Calculated properties

L10 FeNi, at a pressure of 6 GPa | EAM (force field) | softest optical mode frequency at q = 0 (negative if unstable) 216.7 cm⁻¹
cubic CoMnSe in F-43m, at the lattice parameters of MnCoTe | DFT (LDA) | softest optical mode frequency at q = 0 (negative if unstable) 141.1 cm⁻¹
hexagonal MoTaC2 in P-6m2 | PET-OMat-S (machine-learned potential) | softest optical mode frequency at q = 0 (negative if unstable) 172.9 cm⁻¹
trigonal Ga2InB3N6 in P3m1 | PET-MAD-S 1.6 (machine-learned potential) | softest optical mode frequency at q = 0 (negative if unstable) 59.43 cm⁻¹
monoclinic LuLaK2Te4 in C2/m | DFT (PBEsol) | softest optical mode frequency at q = 0 (negative if unstable) 53.18 cm⁻¹
MoWO6 in P4/mmm, +1.5% biaxial strain in the (001) plane, other dimensions held | DFT (PBE) | softest optical mode frequency at q = 0 (negative if unstable) -427.6 cm⁻¹
rhombohedral ordered AlP0.5As0.5 in R3m | GFN1-xTB (tight binding) | softest optical mode frequency at q = 0 (negative if unstable) 66.72 cm⁻¹
orthorhombic Zr2Sr2SSe5 in Amm2 | SevenNet-l3i5 (machine-learned potential) | softest optical mode frequency at q = 0 (negative if unstable) -74.00 cm⁻¹